Computed values

ZnHg2CdTe4 (space group Pmm2, no. 25), In on the Cd site, sublattice concentration 1/4
functional: DFT (LDA)
computed gap between the highest occupied and lowest unoccupied levels: 0.000 eV

zincochromite (Cr2ZnO4), neutral Zn vacancy, supercell size: 28 atoms
functional: DFT-PBEsol
remark: not the ground state
mean radial displacement of the defect's first coordination shell (positive outward): 0.126 Å
maximum host-atom displacement Δr_max: 0.127 Å

CuPt-ordered Al0.5Ga0.5As(11-20) surface, 10.2 Å thick film
functional: DFT-PBE
ionization potential (IP): 5.13 eV

Si3N4, (0001)-oriented slab, roughly 7 Å in thickness, outermost N sites occupied by As
functional: HSE06@PBE
computed E_g: 1.90 eV